Calculated properties

* hydroxylated monoclinic HfO2(001), with 7.6 bridging OH per nm², then modified (OH replaced by F: 0.9 per nm²), recoil ejection of F from the surface, kick along the outward normal to the F atom, which has 2 F-Hf bonds to the surface and lies 0.60 Å below the highest atom, 1.06 nm² cell at 0 K: r2SCAN molecular dynamics (remark: not checked against measurements) estimated residual outward kinetic energy of F after escape, for a recoil energy of 10.55 eV 1.65 eV